Q: What does HISS+SOC give for LaNiAl (C2/m, monoclinic) (strained +3.38% in shear between [010] and [100])?
A: The D(E) averaged from about 0.2 eV below to about 0.2 eV above EF is 0.357 states/eV per atom, the energy relative to the unstrained structure is 4.061 meV per atom and the tangential stress is 1.862 GPa.

Q: What does GAM give for Hg2Zn2STe3 (Pmmm, orthorhombic)?
A: The D(E) averaged from about 0.2 eV below to about 0.2 eV above EF is 0.377 states/eV per atom.